{"compound": "splitting of surface-bound WO2Cl2 into adsorbed WO2Cl and one chlorine adatom on the silicon-terminated (112) face of tetragonal WSi2 precovered with 12.1 oxygen atoms per square nanometer", "system": "1.24 nm² cell", "method": "RPBE//rev-vdW-DF2", "remark": "the surface itself rearranges; the layer rearranges into a higher form than its reference, and a lower one may exist; an adsorbed state may be short-lived; it may split as it lands; the saddle has no imaginary mode on a rigid slab; may include a further rebuilding of the surface; the reactant is unbound in this method, so this means little", "activation barrier relative to the adsorbed reactant [eV]": 1.30}
{"compound": "rutile TiO2 supercell (8 formula units) containing 1 oxygen vacancy and 2 Y substituting for Ti", "system": "lowest arrangement found, (110) film clamped to the lattice of IrO2, space group Cm", "method": "r2SCAN+rVV10", "remark": "not checked against measurements; the rutile cell may be better seen as another phase, as it has trigonal-prismatic sites; the rutile cell is partly reconstructed; for one orientation of the dopants", "strain energy referenced to the fully relaxed, stress-free cell [meV per formula unit]": 76.7, "mean in-plane stress σ_∥ (tension positive) [GPa]": -2.7}
{"compound": "an extra Nb atom in amorphous Cu50Ta50", "system": "relaxed from the largest voids, mean over sites", "method": "DFT-r2SCAN", "remark": "not checked against measurements; a learned potential made the glass; some hops end in hardly any well", "saddle-point energy of the lowest-barrier hop relative to bulk Nb [eV]": 2.06}
{"compound": "wurtzite beryllia", "system": "As dopant on an O site (As_{O}), neutral, 1 unpaired electron, 1e20 defects/cm³", "method": "HSE06 (partly with r2SCAN force constants) + T-matrix and Boltzmann transport", "remark": "the same calculation in r2SCAN missed its lab check; leaves out scattering by the defect's spin or reorientation; from a small supercell, whose images affect the defect strongly", "⟨τ_ph-def⁻¹⟩ at 3 THz (IFC perturbation only) [ns⁻¹]": 3.5, "⟨τ_ph-def⁻¹⟩ at 4 THz (IFC perturbation only) [ns⁻¹]": 14, "⟨τ_ph-def⁻¹⟩ at 6 THz (IFC perturbation only) [ns⁻¹]": 120, "⟨τ_ph-def⁻¹⟩ at 8 THz (IFC perturbation only) [ns⁻¹]": 200, "⟨τ_ph-def⁻¹⟩ at 12 THz (IFC perturbation only) [ns⁻¹]": 150, "⟨τ_ph-def⁻¹⟩ at 16 THz (IFC perturbation only) [ns⁻¹]": 150}